Simulation summary

Crystal  Symmetry  System  Theory  Remark  Surface energy γ [J m⁻²]
(101) Al₃Mg surface  P4/mmm, #123  -  r2SCAN  -  0.90
(112) BeZnS₂ surface  P-4m2, #115  -  r2SCAN  -  0.57
(201) ZnMgSi₂N₄ surface  P2₁, #4  -  r2SCAN  -  2.23
LiTl2FeF6  Fm-3m  (110) surface  r2SCAN  -  0.30
(101) zinc aluminum telluride surface  I-4, #82  -  r2SCAN  may be polar  0.39
(101) AuCs₂H₂I surface  P4/mmm, #123  -  r2SCAN+rVV10  -  0.27
(101) NiWB₂ surface  Pnma, #62  NM calculation  r2SCAN  -  2.88
(101) Cs₃KNa₂Y₂O₂F₁₀ surface  Immm, #71  -  r2SCAN+rVV10  -  0.49
GaAlF6  R-3  (10-14) surface  r2SCAN  -  1.04
(102) AlGaHgSiAs₄ surface  I-4, #82  -  r2SCAN  -  0.67
(10-10) Zn₃MgO₄ surface  P6₃mc, #186  -  r2SCAN  -  1.14
AgBiO2  Pca21  (011) surface  r2SCAN+rVV10  -  0.71